Relaxed structures from a DFT study of F on N's site at the perfect basal screw dislocation in GaN (P63mc)

They can include metastable forms and reference structures, such as a clean host or a free molecule. Learned potentials proposed many of the starting structures, and made any amorphous part.

The defect in the perfect supercell (FGa288N287), relaxed in r2SCAN:
576
Lattice="16.5425 -15.5511 0 16.5425 15.5511 0 0 0 12.7345" pbc="T T T"
N 14.704 -10.999 -0.001
N 20.22 -10.999 0
Ga 12.861 -10.362 0
Ga 18.381 -10.362 0
N 12.867 -8.413 0
N 18.38 -8.414 0.001
N 23.893 -8.417 0
Ga 9.193 -7.78 0
Ga 14.704 -7.773 0
Ga 20.219 -7.773 0
N 9.194 -5.827 0
N 14.706 -5.822 0.001
N 20.217 -5.822 0
N 25.73 -5.827 0
Ga 7.359 -5.192 0
Ga 12.868 -5.185 0
Ga 18.38 -5.182 0
Ga 23.892 -5.187 0
N 7.356 -3.237 0
N 12.868 -3.232 0
N 18.38 -3.231 0
N 23.892 -3.234 0
N 29.404 -3.238 0
Ga 9.197 -2.597 0
Ga 14.706 -2.593 0
Ga 20.217 -2.593 0
Ga 25.727 -2.597 -0.001
N 3.691 -0.651 0
N 9.195 -0.644 0.001
N 14.706 -0.641 0
N 20.218 -0.641 0
N 25.729 -0.644 0
Ga 7.363 -0.003 0.001
Ga 12.869 -0.004 0
Ga 18.38 -0.003 0
Ga 23.89 -0.005 0
N 7.354 1.949 -0.001
N 12.867 1.949 0
N 23.894 1.948 0
N 29.407 1.949 -0.001
N 18.38 1.95 0
Ga 3.699 2.613 -0.001
Ga 9.195 2.589 -0.001
Ga 14.705 2.586 0
Ga 20.218 2.586 0
Ga 25.73 2.589 0
N 9.19 4.541 0
N 14.704 4.541 0.001
N 20.219 4.54 0
N 25.734 4.541 0
Ga 7.354 5.183 -0.001
Ga 12.864 5.175 0
Ga 18.381 5.176 0
Ga 23.895 5.178 0
N 12.862 7.129 0
N 18.382 7.134 0
N 23.898 7.131 -0.001
Ga 9.188 7.771 0
Ga 20.226 7.757 -0.001
N 15.617 -13.591 1.592
Ga 17.461 -12.963 1.592
N 11.948 -11.008 1.592
N 17.461 -11.02 1.592
Ga 15.623 -10.362 1.592
Ga 21.144 -10.357 1.592
N 10.111 -8.418 1.592
N 15.625 -8.415 1.592
N 21.137 -8.411 1.592
Ga 11.947 -7.775 1.592
Ga 17.462 -7.77 1.592
Ga 22.977 -7.775 1.592
N 6.438 -5.829 1.592
N 11.95 -5.824 1.592
N 17.462 -5.821 1.592
N 22.974 -5.823 1.592
Ga 10.113 -5.188 1.592
Ga 15.624 -5.182 1.592
Ga 21.136 -5.184 1.592
Ga 26.646 -5.191 1.592
N 4.599 -3.239 1.592
N 10.112 -3.235 1.592
N 15.624 -3.231 1.592
N 21.136 -3.232 1.592
N 26.648 -3.236 1.592
Ga 6.444 -2.599 1.592
Ga 11.951 -2.595 1.592
Ga 17.462 -2.592 1.592
Ga 22.973 -2.595 1.592
Ga 28.481 -2.601 1.592
F 0.919 -0.68 1.595
N 6.435 -0.644 1.592
N 11.951 -0.642 1.592
N 17.462 -0.64 1.592
N 22.974 -0.642 1.592
N 28.486 -0.644 1.592
Ga 4.612 0.009 1.592
Ga 10.115 -0.004 1.592
Ga 15.624 -0.003 1.592
Ga 21.136 -0.003 1.592
Ga 26.64 -0.004 1.592
Ga 31.952 0.067 1.592
N 10.11 1.948 1.592
N 21.137 1.95 1.592
N 26.651 1.949 1.592
N 4.598 1.955 1.592
N 15.624 1.95 1.592
Ga 6.446 2.594 1.592
Ga 11.949 2.586 1.592
Ga 17.462 2.587 1.592
Ga 22.975 2.586 1.592
Ga 28.484 2.594 1.592
N 6.434 4.544 1.592
N 11.946 4.539 1.592
N 17.462 4.542 1.592
N 22.978 4.539 1.592
Ga 10.109 5.179 1.592
Ga 15.623 5.176 1.592
Ga 21.14 5.173 1.592
Ga 26.65 5.181 1.592
N 10.106 7.131 1.592
N 15.622 7.135 1.592
N 21.142 7.128 1.592
Ga 11.943 7.766 1.592
Ga 17.462 7.762 1.592
Ga 22.981 7.766 1.592
N 11.943 9.721 1.592
N 17.461 9.737 1.592
Ga 15.597 10.32 1.592
Ga 21.147 10.352 1.592
N 15.605 12.305 1.592
Ga 17.461 12.69 1.592
N 18.384 -13.591 3.188
Ga 14.691 -12.938 3.202
N 14.704 -10.999 3.185
N 20.22 -10.999 3.184
Ga 12.861 -10.362 3.184
Ga 18.381 -10.362 3.184
N 12.867 -8.413 3.184
N 18.38 -8.414 3.183
N 23.893 -8.417 3.184
Ga 9.193 -7.78 3.184
Ga 14.704 -7.773 3.184
Ga 20.219 -7.773 3.184
N 9.194 -5.827 3.184
N 14.706 -5.822 3.183
N 20.217 -5.822 3.184
N 25.73 -5.827 3.184
Ga 7.359 -5.192 3.184
Ga 12.868 -5.185 3.184
Ga 18.38 -5.182 3.184
Ga 23.892 -5.187 3.184
N 7.356 -3.237 3.183
N 12.868 -3.232 3.184
N 18.38 -3.231 3.184
N 23.892 -3.234 3.184
N 29.404 -3.238 3.184
Ga 3.694 -2.611 3.186
Ga 9.197 -2.597 3.184
Ga 14.706 -2.593 3.184
Ga 20.217 -2.593 3.184
Ga 25.727 -2.597 3.184
N 3.692 -0.651 3.185
N 31.236 -0.651 3.195
N 9.195 -0.644 3.183
N 14.706 -0.641 3.184
N 20.218 -0.641 3.184
N 25.729 -0.644 3.185
Ga 7.363 -0.003 3.183
Ga 12.869 -0.004 3.184
Ga 18.38 -0.003 3.184
Ga 23.89 -0.005 3.184
Ga 29.369 -0.002 3.2
N 7.354 1.949 3.184
N 12.867 1.949 3.184
N 23.894 1.948 3.184
N 29.407 1.949 3.185
N 18.38 1.95 3.183
Ga 3.699 2.613 3.184
Ga 9.195 2.589 3.184
Ga 14.705 2.586 3.183
Ga 20.218 2.586 3.184
Ga 25.73 2.589 3.184
N 9.19 4.541 3.184
N 14.704 4.541 3.183
N 20.219 4.54 3.184
N 25.734 4.541 3.184
Ga 7.354 5.183 3.185
Ga 12.864 5.175 3.184
Ga 18.381 5.176 3.184
Ga 23.895 5.178 3.184
N 12.862 7.129 3.184
N 18.382 7.134 3.184
N 23.898 7.131 3.184
Ga 9.188 7.771 3.184
Ga 14.699 7.758 3.188
Ga 20.226 7.758 3.185
N 14.696 9.716 3.19
N 20.229 9.716 3.185
Ga 18.395 10.319 3.205
Ga 12.855 10.355 3.186
N 18.391 12.304 3.198
Ga 14.692 12.94 3.196
Ga 1.945 0.066 3.362
N 15.622 -13.596 4.776
Ga 17.451 -12.937 4.792
N 11.948 -11.008 4.776
N 17.461 -10.998 4.777
Ga 15.621 -10.356 4.78
Ga 21.141 -10.361 4.779
N 10.111 -8.418 4.776
N 15.623 -8.41 4.776
N 21.137 -8.413 4.776
Ga 11.948 -7.776 4.776
Ga 17.462 -7.772 4.776
Ga 22.976 -7.776 4.776
N 6.439 -5.829 4.776
N 11.95 -5.824 4.776
N 17.462 -5.821 4.775
N 22.974 -5.824 4.776
Ga 10.113 -5.188 4.776
Ga 15.624 -5.183 4.776
Ga 21.136 -5.184 4.776
Ga 26.645 -5.191 4.777
N 4.6 -3.238 4.777
N 10.112 -3.235 4.775
N 15.624 -3.231 4.775
N 21.136 -3.232 4.775
N 26.647 -3.237 4.776
Ga 6.444 -2.603 4.777
Ga 11.951 -2.595 4.776
Ga 17.462 -2.593 4.775
Ga 22.973 -2.595 4.776
Ga 28.481 -2.603 4.78
N 0.912 -0.651 4.784
N 6.448 -0.648 4.777
N 11.95 -0.642 4.775
N 17.462 -0.64 4.775
N 22.974 -0.642 4.776
N 28.479 -0.648 4.784
Ga 4.631 -0.002 4.796
Ga 10.114 -0.004 4.776
Ga 15.624 -0.003 4.775
Ga 21.136 -0.004 4.776
Ga 26.638 -0.004 4.78
Ga 32.158 0.01 4.785
N 4.597 1.948 4.775
N 10.11 1.948 4.776
N 21.137 1.949 4.775
N 26.649 1.948 4.776
N 15.624 1.95 4.775
Ga 6.442 2.593 4.777
Ga 11.949 2.586 4.776
Ga 17.462 2.586 4.775
Ga 22.975 2.586 4.776
Ga 28.482 2.593 4.78
N 6.433 4.543 4.776
N 11.946 4.539 4.776
N 17.462 4.54 4.775
N 22.977 4.539 4.776
Ga 10.109 5.179 4.776
Ga 15.622 5.173 4.777
Ga 21.139 5.174 4.777
Ga 26.65 5.181 4.776
N 10.106 7.131 4.776
N 15.622 7.127 4.777
N 21.142 7.128 4.777
Ga 11.943 7.767 4.777
Ga 17.459 7.757 4.781
Ga 22.98 7.767 4.776
N 11.942 9.722 4.777
N 17.458 9.715 4.783
Ga 15.619 10.351 4.78
Ga 21.147 10.355 4.781
N 15.623 12.312 4.776
Ga 17.456 12.939 4.788
N 18.381 -13.602 6.366
Ga 14.697 -12.955 6.373
N 14.704 -11.006 6.368
N 20.219 -11.007 6.367
Ga 12.864 -10.366 6.368
Ga 18.383 -10.359 6.37
N 12.867 -8.415 6.367
N 18.381 -8.412 6.368
N 23.893 -8.418 6.367
Ga 9.193 -7.781 6.368
Ga 14.704 -7.772 6.368
Ga 20.219 -7.772 6.368
N 9.195 -5.828 6.368
N 14.706 -5.822 6.368
N 20.218 -5.822 6.368
N 25.729 -5.828 6.368
Ga 7.359 -5.192 6.369
Ga 12.868 -5.185 6.367
Ga 18.38 -5.183 6.367
Ga 23.891 -5.187 6.368
N 7.357 -3.238 6.368
N 12.868 -3.233 6.367
N 18.38 -3.231 6.367
N 23.891 -3.235 6.368
N 29.406 -3.238 6.368
Ga 3.681 -2.602 6.37
Ga 9.197 -2.598 6.368
Ga 14.706 -2.594 6.367
Ga 20.217 -2.594 6.367
Ga 25.727 -2.598 6.369
N 3.678 -0.644 6.367
N 9.198 -0.644 6.369
N 14.706 -0.641 6.367
N 20.217 -0.641 6.367
N 25.727 -0.645 6.37
N 31.245 -0.645 6.365
Ga 1.843 -0.002 6.396
Ga 7.366 -0.004 6.372
Ga 12.869 -0.004 6.367
Ga 18.38 -0.004 6.367
Ga 23.889 -0.005 6.369
Ga 29.402 -0.003 6.371
N 7.354 1.948 6.368
N 12.867 1.948 6.367
N 18.38 1.949 6.367
N 23.893 1.948 6.367
N 29.407 1.949 6.367
Ga 3.68 2.595 6.369
Ga 9.194 2.588 6.368
Ga 14.705 2.585 6.368
Ga 20.218 2.585 6.367
Ga 25.729 2.588 6.368
N 9.19 4.54 6.368
N 14.703 4.538 6.368
N 20.22 4.538 6.368
N 25.734 4.54 6.368
Ga 7.354 5.182 6.368
Ga 12.865 5.176 6.368
Ga 18.382 5.173 6.369
Ga 23.895 5.178 6.368
N 12.864 7.13 6.368
N 18.383 7.128 6.369
N 23.898 7.131 6.368
Ga 9.188 7.77 6.368
Ga 14.701 7.764 6.369
Ga 20.221 7.764 6.369
N 14.701 9.72 6.369
N 20.221 9.72 6.368
Ga 12.861 10.357 6.369
Ga 18.384 10.352 6.372
N 18.383 12.311 6.367
Ga 14.698 12.95 6.371
N 15.623 -13.601 7.959
Ga 17.459 -12.954 7.959
N 11.947 -11.009 7.959
N 17.462 -11.006 7.959
Ga 15.623 -10.363 7.959
Ga 21.14 -10.366 7.959
N 10.112 -8.418 7.959
N 15.624 -8.413 7.959
N 21.137 -8.415 7.959
Ga 11.948 -7.777 7.959
Ga 17.461 -7.771 7.959
Ga 22.975 -7.777 7.959
N 6.437 -5.83 7.959
N 11.95 -5.825 7.959
N 17.462 -5.821 7.959
N 22.973 -5.825 7.959
Ga 10.113 -5.188 7.959
Ga 15.624 -5.182 7.959
Ga 21.136 -5.184 7.959
Ga 26.647 -5.19 7.959
N 4.599 -3.238 7.959
N 10.113 -3.236 7.959
N 15.624 -3.231 7.959
N 21.135 -3.232 7.959
N 26.649 -3.237 7.959
Ga 6.44 -2.6 7.959
Ga 11.951 -2.595 7.959
Ga 17.462 -2.593 7.959
Ga 22.972 -2.595 7.959
Ga 28.484 -2.6 7.959
N 0.91 -0.652 7.959
N 6.438 -0.645 7.959
N 11.952 -0.643 7.959
N 17.462 -0.641 7.959
N 22.972 -0.643 7.959
N 28.487 -0.645 7.959
Ga 4.606 -0.003 7.959
Ga 10.117 -0.004 7.959
Ga 15.624 -0.004 7.959
Ga 21.135 -0.004 7.959
Ga 26.646 -0.005 7.959
Ga 32.158 -0.002 7.959
N 4.596 1.949 7.959
N 10.111 1.948 7.959
N 15.624 1.949 7.959
N 21.137 1.949 7.959
N 26.65 1.948 7.959
Ga 6.437 2.591 7.959
Ga 11.949 2.587 7.959
Ga 17.461 2.585 7.959
Ga 22.974 2.586 7.959
Ga 28.484 2.59 7.959
N 6.433 4.542 7.959
N 11.947 4.54 7.959
N 17.461 4.538 7.959
N 22.977 4.539 7.959
Ga 10.109 5.179 7.959
Ga 15.623 5.175 7.959
Ga 21.139 5.175 7.959
Ga 26.651 5.181 7.959
N 10.107 7.131 7.959
N 15.623 7.129 7.959
N 21.141 7.129 7.959
Ga 11.944 7.767 7.959
Ga 17.461 7.763 7.959
Ga 22.979 7.767 7.959
N 11.944 9.721 7.959
N 17.46 9.72 7.959
Ga 15.62 10.355 7.959
Ga 21.144 10.357 7.959
N 15.622 12.312 7.959
Ga 17.459 12.943 7.959
Ga 14.697 -12.955 9.545
Ga 18.383 -10.359 9.548
Ga 14.704 -7.772 9.55
Ga 7.359 -5.192 9.549
N 7.357 -3.238 9.55
Ga 3.681 -2.602 9.548
Ga 25.727 -2.598 9.55
N 25.727 -0.645 9.549
Ga 1.843 -0.002 9.523
Ga 7.366 -0.004 9.547
Ga 23.889 -0.005 9.55
Ga 29.402 -0.003 9.548
N 7.354 1.948 9.55
Ga 3.68 2.595 9.549
Ga 25.729 2.588 9.55
Ga 18.382 5.173 9.55
N 18.383 7.128 9.549
Ga 14.701 7.764 9.549
Ga 20.221 7.764 9.55
Ga 12.861 10.357 9.55
Ga 18.385 10.352 9.546
Ga 14.698 12.95 9.547
N 18.381 -13.602 9.551
N 14.704 -11.006 9.551
N 20.219 -11.007 9.551
Ga 12.864 -10.366 9.55
N 12.867 -8.415 9.551
N 18.381 -8.412 9.55
N 23.893 -8.417 9.551
Ga 9.193 -7.781 9.551
Ga 20.219 -7.772 9.55
N 9.195 -5.828 9.551
N 14.706 -5.822 9.551
N 20.218 -5.822 9.551
N 25.729 -5.828 9.55
Ga 12.868 -5.185 9.551
Ga 18.38 -5.183 9.551
Ga 23.891 -5.187 9.55
N 12.868 -3.233 9.551
N 18.38 -3.231 9.551
N 23.891 -3.235 9.551
N 29.406 -3.238 9.551
Ga 9.197 -2.598 9.55
Ga 14.706 -2.594 9.551
Ga 20.217 -2.594 9.551
N 3.678 -0.644 9.552
N 9.197 -0.645 9.55
N 14.706 -0.641 9.551
N 20.217 -0.641 9.551
N 31.245 -0.645 9.554
Ga 12.869 -0.004 9.551
Ga 18.38 -0.004 9.551
N 12.867 1.948 9.551
N 18.38 1.949 9.551
N 23.893 1.948 9.551
N 29.407 1.949 9.551
Ga 9.194 2.588 9.55
Ga 14.705 2.585 9.55
Ga 20.218 2.585 9.551
N 9.19 4.54 9.551
N 14.703 4.538 9.55
N 20.22 4.538 9.55
N 25.734 4.54 9.551
Ga 7.354 5.182 9.55
Ga 12.865 5.176 9.551
Ga 23.895 5.178 9.551
N 12.864 7.13 9.551
N 23.898 7.131 9.55
Ga 9.188 7.77 9.55
N 14.701 9.72 9.55
N 20.221 9.72 9.55
N 18.384 12.311 9.55
N 15.622 -13.596 11.142
Ga 17.451 -12.937 11.126
N 11.948 -11.008 11.143
N 17.461 -10.998 11.142
Ga 15.62 -10.356 11.139
Ga 21.141 -10.361 11.139
N 10.111 -8.418 11.143
N 15.623 -8.41 11.142
N 21.137 -8.413 11.142
Ga 11.948 -7.776 11.142
Ga 17.462 -7.772 11.143
Ga 22.976 -7.776 11.142
N 6.439 -5.829 11.142
N 11.95 -5.824 11.143
N 17.462 -5.821 11.143
N 22.974 -5.824 11.143
Ga 10.113 -5.188 11.143
Ga 15.624 -5.183 11.143
Ga 21.136 -5.184 11.143
Ga 26.645 -5.191 11.142
N 4.6 -3.238 11.141
N 10.112 -3.235 11.143
N 15.624 -3.231 11.143
N 21.136 -3.232 11.143
N 26.647 -3.237 11.142
Ga 6.444 -2.603 11.141
Ga 11.951 -2.595 11.143
Ga 17.462 -2.593 11.143
Ga 22.973 -2.595 11.142
Ga 28.48 -2.603 11.138
N 0.912 -0.651 11.135
N 6.448 -0.648 11.141
N 11.95 -0.642 11.143
N 17.462 -0.64 11.143
N 22.974 -0.642 11.143
N 28.479 -0.648 11.134
Ga 4.63 -0.002 11.122
Ga 10.114 -0.004 11.143
Ga 15.624 -0.003 11.143
Ga 21.136 -0.004 11.143
Ga 26.638 -0.004 11.139
Ga 32.158 0.009 11.134
N 4.597 1.948 11.143
N 10.11 1.948 11.142
N 21.137 1.949 11.143
N 26.649 1.948 11.142
N 15.624 1.95 11.143
Ga 6.442 2.593 11.141
Ga 11.949 2.586 11.142
Ga 17.462 2.586 11.143
Ga 22.975 2.586 11.143
Ga 28.482 2.593 11.139
N 6.433 4.543 11.143
N 11.946 4.539 11.142
N 17.462 4.54 11.143
N 22.977 4.539 11.143
Ga 10.109 5.179 11.142
Ga 15.622 5.173 11.142
Ga 21.14 5.174 11.141
Ga 26.65 5.181 11.142
N 10.106 7.131 11.142
N 15.622 7.127 11.141
N 21.142 7.128 11.141
Ga 11.943 7.767 11.141
Ga 17.459 7.757 11.137
Ga 22.98 7.767 11.142
N 11.942 9.722 11.141
N 17.458 9.715 11.135
Ga 15.619 10.351 11.138
Ga 21.147 10.355 11.137
N 15.623 12.312 11.143
Ga 17.456 12.939 11.13
Ga 1.944 0.066 12.557
N 18.385 -13.591 12.729
Ga 14.691 -12.938 12.716
Ga 3.694 -2.611 12.732
N 31.236 -0.651 12.723
Ga 29.369 -0.002 12.719
Ga 14.699 7.758 12.73
N 14.696 9.716 12.728
N 20.229 9.716 12.733
Ga 18.395 10.319 12.713
Ga 12.855 10.355 12.733
N 18.391 12.304 12.72
Ga 14.692 12.94 12.723
